{"formula": "Pt1 S2 Se2 Ti1", "sg": "P-3m1", "xc": "rev-vdW-DF2", "density of states within about 0.2 eV of the Fermi energy [states/eV per atom]": 0.366}
{"formula": "La1 Mg3", "sg": "I4/mmm", "xc": "DFT-HSE06", "density of states within about 0.2 eV of the Fermi energy [states/eV per atom]": 0.475}
{"formula": "C2 Ge1 Mo4 Si1", "sg": "P-6m2", "xc": "DFT (LDA)", "density of states within about 0.2 eV of the Fermi energy [states/eV per atom]": 0.549}
{"formula": "Ta3Sb2", "sg": "R-3m", "xc": "OFR2", "density of states within about 0.2 eV of the Fermi energy [states/eV per atom]": 0.591}
{"formula": "Cu1 Hf1 Zr4", "sg": "P4/mmm", "xc": "DFT-PBEsol", "density of states within about 0.2 eV of the Fermi energy [states/eV per atom]": 1.107, "G_VRH [GPa]": 37.75, "VRH Young's modulus [GPa]": 101.3, "c11 [GPa]": 161.8, "c12 [GPa]": 56.71, "c13 [GPa]": 97.21}
{"formula": "C1 Ge1 Sn4", "sg": "Cm", "case": "under 4.5 GPa", "xc": "v2-sregTM", "density of states within about 0.2 eV of the Fermi energy [states/eV per atom]": 0.125}
{"formula": "Hf1 Se6 Sn2", "sg": "R-3", "case": "+1.2% uniaxial deformation along [11-20]", "xc": "rev-vdW-DF2", "density of states within about 0.2 eV of the Fermi energy [states/eV per atom]": 0.282, "strain energy per atom [meV/atom]": 0.985, "applied uniaxial stress (σ > 0 for tension) [GPa]": 0.821}
{"formula": "Ir1 Ru2 Sc3", "sg": "P4/mmm", "case": "fixed Sc3Ru2Ni cell", "xc": "DFT-r2SCAN", "density of states within about 0.2 eV of the Fermi energy [states/eV per atom]": 0.503, "free-carrier plasma energy in the c direction [eV]": 6.683, "direction-averaged ρλ [10⁻¹⁶ Ω m²]": 8.908, "ρλ figure of merit for basal-plane transport [10⁻¹⁶ Ω m²]": 8.901, "out-of-plane (c-axis) ρλ product [10⁻¹⁶ Ω m²]": 8.924}
{"formula": "Al2 C2 Mo1 Nb3", "sg": "P3m1", "xc": "WC", "density of states within about 0.2 eV of the Fermi energy [states/eV per atom]": 0.386}
{"formula": "Ge3 Sn1", "sg": "P-4m2", "case": "+3.38% shear deformation between [110] and [001]", "xc": "DFT-r2SCAN", "density of states within about 0.2 eV of the Fermi energy [states/eV per atom]": 0.037, "strain energy per atom [meV/atom]": 4.653, "σ_shear [GPa]": 1.726}
{"formula": "In1 Mg1 Ni2", "sg": "P63/mmc", "xc": "DFT-r2SCAN", "density of states within about 0.2 eV of the Fermi energy [states/eV per atom]": 0.593}
{"formula": "Co1 P2 Ru1 Sc1", "sg": "I-4m2", "xc": "DFT-PBEsol", "density of states within about 0.2 eV of the Fermi energy [states/eV per atom]": 0.439, "G_VRH [GPa]": 99.59, "VRH Young's modulus [GPa]": 256.1, "c11 [GPa]": 328.7, "c12 [GPa]": 133.2, "c13 [GPa]": 129.7}
{"formula": "In3 P2", "sg": "P-3m1", "xc": "DFT-r2SCAN", "remark": "doubtful", "density of states within about 0.2 eV of the Fermi energy [states/eV per atom]": 0.336}
{"formula": "rhodium monophosphide", "sg": "Cmcm", "xc": "HSE12s+SOC", "density of states within about 0.2 eV of the Fermi energy [states/eV per atom]": 0.386, "Fermi-surface average of v_F [10⁵ m/s]": 4.417}
{"formula": "N3 Nb2 Ti1", "sg": "Cm", "xc": "DFT-r2SCAN", "density of states within about 0.2 eV of the Fermi energy [states/eV per atom]": 0.529, "Drude plasma energy ħω_p averaged over directions [eV]": 3.158, "direction-averaged ρλ [10⁻¹⁶ Ω m²]": 14.76}
{"formula": "S2 Se2 Sn3 Te2", "sg": "P3m1", "case": "fixed Pt3S2Se2Te2 cell", "xc": "BEEF-vdW", "density of states within about 0.2 eV of the Fermi energy [states/eV per atom]": 0.322}